Calculated properties

With DFT-PBEsol, we obtain for CaPdSn2 in Cmcm (relaxed using the r2SCAN functional, a the shortest axis and b the longest) an average Fermi velocity of 7.90 ×10⁵ m/s.
Calculations on gold (Au) (r2SCAN lattice parameters and atomic positions) with DFT-PBEsol yield an average Fermi velocity of 13.5 ×10⁵ m/s.